| crystal | space group | system | theory | shortest Ar-Al distance [Å] | shortest Ar-N distance [Å] | shortest Ar-Ti distance [Å] | distance of Ar from the nearest ideal N site (a vacated one) [Å] |
|---|---|---|---|---|---|---|---|
| tetragonal TiAlN2 | I41/amd, no. 141 | point defect Ar_i, Ar replaces N and the displaced N goes off-lattice (lowest-energy site), neighbours 3 Al/5 N/3 Ti | r2SCAN | 2.25 | 2.29 | 2.30 | 0.29 |